PBEsol predicts that V_Nb-mediated Ag_Nb diffusion in Nb (path: the lowest for long-range travel) (remark: this method makes the host too soft in shear; a rival form or path lies close; this method missed its lab check) has a dE_m/dε for in-plane biaxial strain, (110) plane (ε > 0 in tension, min. over orientations) of -68 meV/%, a maximum ∂Em/∂ε_biax over orientations, (110) plane, tensile strain positive of 57 meV/% and a strain coefficient of the migration energy under uniaxial tension along [100] of -3 meV/%.